{"formula": "Sc3NiC4", "sg": "Immm", "case": "(100) surface, 6.8 Å film", "xc": "MACE-MPA-0 (machine-learned potential)", "surface energy [J/m2]": 1.88}
{"formula": "HfNb2B4", "sg": "Immm", "case": "gallium-for-boron substitution (GaB) (9-fold site), 1-in-20 replacement", "xc": "r²SCAN", "lattice constant a [Å]": 3.200, "lattice constant b [Å]": 3.383, "lattice constant c [Å]": 14.28, "mean distance from the doped site to its 2 nearest neighbours [Å]": 2.068, "change in volume per atom [%]": 2.715}
{"formula": "Ag3Cu", "sg": "P4/nmm", "case": "(100) surface, 8.5 Å film", "xc": "mTASK", "work function [eV]": 3.60}
{"formula": "GdCo2Si2", "sg": "I4/mmm", "xc": "PBEsol+DMFT", "largest lasting moment of a d shell in the paramagnet [μB]": 0.134, "largest instantaneous moment of a d shell [μB]": 1.376}
{"formula": "InGa2P2Sb", "sg": "Cm", "case": "neutral phosphorus vacancy defect (VP) (next to 2 Ga and 2 In), 36-atom simulation cell", "xc": "TM", "computed widest gap near the Fermi level [eV]": 0.201, "computed gap between filled and empty levels [eV]": 0.000}
{"formula": "Cs2AgCl(001) surface", "sg": "Cmcm", "case": "4.9-Å-thick slab", "xc": "HISS", "remark": "doubtful: it includes the strain energy of another functional's geometry", "surface energy [J/m2]": 0.15}
{"formula": "Ca3STe2(10-10) surface", "sg": "P63/mmc", "case": "3.7-Å-thick slab", "xc": "sX-LDA", "computed smallest direct gap [eV]": 0.957}
{"formula": "Co3AuN", "sg": "Pm-3m", "xc": "PBEsol", "density of states within about 0.4 eV of the Fermi level [states/eV per atom]": 1.060, "spin polarisation near the Fermi level [%]": -66.23, "largest spin moment on one atom [μB]": 1.340}